Calculations on an Ag_{Au} center (site 2 of 2) in monoclinic Au3O4 in P21/c, monoclinic (substitution level 1/12) with HSE06 yield a mean density of states in a window of roughly ±0.4 eV centred on EF of 0.197 states/eV per atom. With HSEsol, we obtain for a Ti_{Sc} center in monoclinic ScTe2 in C2/m, monoclinic (substitution level 1/10) a mean density of states in a window of roughly ±0.4 eV centred on EF of 0.213 states/eV per atom. With r2SCAN+rVV10, we obtain for an Au_{Ni} center in hexagonal CaNi3Cu2 in P6/mmm, hexagonal (substitution level 1/18) a mean density of states in a window of roughly ±0.4 eV centred on EF of 0.844 states/eV per atom. With optB88-vdW, we obtain for Zr2CuAs4 in P-4m2 a mean density of states in a window of roughly ±0.4 eV centred on EF of 0.272 states/eV per atom. With BEEF-vdW, we obtain for a Zn_{Al} center in cubic Cu7Al in Fm-3m, cubic (substitution level 1/4) a mean density of states in a window of roughly ±0.4 eV centred on EF of 0.289 states/eV per atom. With r2SCAN, we obtain for a neutral Vac_{O} center (site 1 of 2) in tetragonal SrNb5O8 in P4/m, tetragonal (28-atom supercell) a mean density of states in a window of roughly ±0.4 eV centred on EF of 0.228 states/eV per atom. With r2SCAN+D3(BJ), we obtain for a Te_{Se} center in rhombohedral TaMoS3Se in R3m, rhombohedral (substitution level 1/4) a mean density of states in a window of roughly ±0.4 eV centred on EF of 0.365 states/eV per atom. With r2SCAN, we obtain for a neutral Cu-on-P antisite in NpCuPO in P4/nmm (32-atom cell) a mean density of states in a window of roughly ±0.4 eV centred on EF of 0.440 states/eV per atom, a spin polarisation near the Fermi level of 84.29 %, a net magnetic moment of the simulation cell (spin only) of 26 Bohr magnetons and a maximum spin magnetic moment on a single atom of 3.446 Bohr magnetons. Calculations on an I_{Te} center (6-fold site) in monoclinic Sb8Te3 in C2/m, monoclinic (substitution level 1/9) with rVV10 yield a mean density of states in a window of roughly ±0.4 eV centred on EF of 0.344 states/eV per atom. With optB88-vdW, we obtain for a neutral As_{Si} center (site 1 of 2) in tetragonal La8Si5As in I-4, tetragonal (28-atom supercell) a mean density of states in a window of roughly ±0.4 eV centred on EF of 0.713 states/eV per atom. Calculations on a Re_{Mn} center in cubic MnPdCu4 in F-43m, cubic (substitution level 1/4) with r2SCAN+rVV10 yield a mean density of states in a window of roughly ±0.4 eV centred on EF of 0.448 states/eV per atom, a spin polarisation near the Fermi level of -14.25 %, a net magnetic moment of the simulation cell (spin only) of 13.52 Bohr magnetons and a maximum spin magnetic moment on a single atom of 4.267 Bohr magnetons. Calculations on a neutral S_{Se} center in cubic Lu4Se3S in Pm-3m, cubic (32-atom supercell) with HSE06 yield a mean density of states in a window of roughly ±0.4 eV centred on EF of 0.411 states/eV per atom.